Relaxed structures from a DFT study of these cases:
- perovskite BaTiO3 with 4 Pb for Ba in 8 formula units; one quasi-random cell, stress-free
- perovskite PbTiO3; stress-free

They can include metastable forms, forms that only their symmetry keeps from distorting, and reference structures, such as a clean host or a free molecule. Many lattices were held, and may come from another functional. Learned potentials proposed many of the starting structures, and made any amorphous part.

A crystal, started in the perovskite structure (BaPbTi2O6), relaxed in PBEsol with the lattice free:
{"group": "P4_2mc", "cell": {"a": 7.841, "c": 8.204}, "sites": [["Ba", "2b", 0.5, 0.5, 0.4877], ["Ba", "2c", 0, 0.5, 0.9891], ["O", "4d", 0, 0.2451, 0.7606], ["O", "4d", 0, 0.2524, 0.2591], ["O", "4e", 0.2457, 0.5, 0.2519], ["O", "4e", 0.2522, 0.5, 0.7534], ["O", "8f", 0.2492, 0.2502, 0.5081], ["Pb", "2a", 0, 0, 0.4562], ["Pb", "2c", 0, 0.5, 0.4539], ["Ti", "8f", 0.2458, 0.2525, 0.7272]]}

A crystal, started in the perovskite structure (BaPbTi2O6), relaxed in r2SCAN+rVV10 with the lattice free:
{"group": "P4_2mc", "cell": {"a": 7.857, "c": 8.235}, "sites": [["Ba", "2b", 0.5, 0.5, 0.4882], ["Ba", "2c", 0, 0.5, 0.9894], ["O", "4d", 0, 0.2443, 0.7605], ["O", "4d", 0, 0.2523, 0.2594], ["O", "4e", 0.2452, 0.5, 0.2519], ["O", "4e", 0.2518, 0.5, 0.7528], ["O", "8f", 0.2485, 0.2499, 0.5089], ["Pb", "2a", 0, 0, 0.4558], ["Pb", "2c", 0, 0.5, 0.4533], ["Ti", "8f", 0.2454, 0.2524, 0.7267]]}

A crystal, started in the perovskite structure (BaPbTi2O6), relaxed in LDA with the lattice free:
{"group": "P4_2mc", "cell": {"a": 7.796, "c": 8.007}, "sites": [["Ba", "2b", 0.5, 0.5, 0.4898], ["Ba", "2c", 0, 0.5, 0.9903], ["O", "4d", 0, 0.2443, 0.7582], ["O", "4d", 0, 0.2529, 0.2577], ["O", "4e", 0.2462, 0.5, 0.2512], ["O", "4e", 0.2515, 0.5, 0.7517], ["O", "8f", 0.2491, 0.2497, 0.5041], ["Pb", "2a", 0, 0, 0.4623], ["Pb", "2c", 0, 0.5, 0.4605], ["Ti", "8f", 0.2462, 0.2517, 0.7304]]}
